DFT results

Formula	Case	Theory	Remark	log10(k∞/s⁻¹) at 200 °C	log10(k∞/s⁻¹) at 300 °C	log10(k∞/s⁻¹) at 400 °C
gas-phase reaction ZnMe(NHEt) → ZnMe(NH2) + C2H4	-	transition-state theory on PBE0-D3(BJ)	not checked against measurements	-14.9	-9.9	-6.4
gas-phase reaction TiCl3(NHiPr) → TiHCl3 + HN=CMe2	-	transition-state theory on PBE0-D3(BJ)	not checked against measurements; the saddle lies below the separated products	-6.4	-2.9	-0.5
gas-phase reaction ZnMe(NHtBu) → ZnMe(NH2) + Me2C=CH2	-	transition-state theory on CCSD(T)//PBE0-D3(BJ)	not checked against measurements	-16.9	-11.6	-7.9
the gas-phase reaction GeCl3(NEt2) → GeHCl3 + EtN=CHMe	-	transition-state theory on PBE0-D3(BJ)	not checked against measurements	-16.2	-11.1	-7.5
gas-phase reaction ZnH(OMe) → ZnH2 + HCHO	-	transition-state theory on ωB97M-V//PBE0-D3(BJ)	not checked against measurements	-4.2	-1.2	1.0
gas-phase reaction Si(tBu)(OMe)3 → SiH(OMe)3 + Me2C=CH2	-	transition-state theory on ωB97M(2)//PBE0-D3(BJ)	not checked against measurements	-26.0	-19.3	-14.5
the gas-phase reaction TaO(OiPr)3 → Ta(O)H(OiPr)2 + Me2CO	-	transition-state theory on PBE0-D3(BJ)	not checked against measurements; the saddle lies below the separated products	-6.9	-3.2	-0.6
gas-phase reaction BMe2(O2CH) → BHMe2 + CO2	-	transition-state theory on r2SCAN-D4//PBE0-D3(BJ)	not checked against measurements	-0.2	2.2	4.0
gas-phase reaction GeMe3(NMe2) → GeHMe3 + MeN=CH2	-	transition-state theory on ωB97M(2)//PBE0-D3(BJ)	not checked against measurements	-24.7	-18.0	-13.3
gas-phase reaction SeH(NEt2) → SeH(NHEt) + C2H4	-	transition-state theory on CCSD(T)//PBE0-D3(BJ)	not checked against measurements	-16.7	-11.3	-7.5
the gas-phase reaction Ta(NtBu)(NEtMe)3 → Ta(NtBu)(NHMe)(NEtMe)2 + C2H4	-	transition-state theory on ωB97M-V//PBE0-D3(BJ)	not checked against measurements	-17.7	-12.3	-8.4
gas-phase reaction SeH(hmds) → Se + SiMe3(NHSiMe3)	hmds: bis(trimethylsilyl)amido	transition-state theory on r2SCAN-D4//PBE0-D3(BJ)	not checked against measurements; the products need a change of spin	-1.6	0.9	2.7
gas-phase reaction SiMe3(StBu) → SiMe3(SH) + Me2C=CH2	-	transition-state theory on ωB97M(2)//PBE0-D3(BJ)	not checked against measurements	-12.5	-7.8	-4.5
gas-phase reaction Al(nBu)Cl2 → AlHCl2 + C4H8	C4H8: 1-butene	transition-state theory on ωB97M-V//PBE0-D3(BJ)	not checked against measurements	-2.6	0.1	2.1
gas-phase reaction Ti(NiPr2)4 → Ti(NHiPr)(NiPr2)3 + propene	-	transition-state theory on ωB97M-V//PBE0-D3(BJ)	not checked against measurements	-18.1	-12.5	-8.6
gas-phase reaction SiH3(NSi2H6) → SiH2 + disilazane	NSi2H6: disilylamido	transition-state theory on ωB97M(2)//PBE0-D3(BJ)	not checked against measurements	-19.9	-14.0	-9.8
the gas-phase reaction BH2(OiPr) → BH + iPrOH	-	transition-state theory on CCSD(T)//PBE0-D3(BJ)	not checked against measurements; the saddle lies below the separated products	-36.6	-27.7	-21.5
gas-phase reaction Mo(NEtMe)6 → Mo(NHMe)(NEtMe)5 + C2H4	-	transition-state theory on ωB97M(2)//PBE0-D3(BJ)	not checked against measurements; far from the other functionals	-20.2	-14.2	-10.0
the gas-phase reaction As(OEt)3 → As(OH)(OEt)2 + C2H4	-	transition-state theory on PBE0-D3(BJ)	not checked against measurements	-14.1	-9.3	-5.9
gas-phase reaction Bi(OtBu)3 → Bi(OH)(OtBu)2 + Me2C=CH2	-	transition-state theory on ωB97M(2)//PBE0-D3(BJ)	not checked against measurements	-11.9	-7.4	-4.2
gas-phase reaction Sn(tBu)Cl3 → SnHCl3 + Me2C=CH2	-	transition-state theory on PBE0-D3(BJ)	not checked against measurements	-21.1	-15.1	-10.8
gas-phase reaction SnCl3(NHEt) → SnHCl3 + HN=CHMe	-	transition-state theory on PBE0-D3(BJ)	not checked against measurements	-11.2	-6.9	-3.9
gas-phase reaction TiCl3(NMe2) → TiHCl3 + MeN=CH2	-	transition-state theory on ωB97M-V//PBE0-D3(BJ)	not checked against measurements; the saddle lies below the separated products	-10.3	-6.2	-3.3
gas-phase reaction Lu(NEt2)3 → LuH(NEt2)2 + EtN=CHMe	-	transition-state theory on ωB97M-V//PBE0-D3(BJ)	not checked against measurements; the saddle lies below the separated products	1.2	4.6	6.5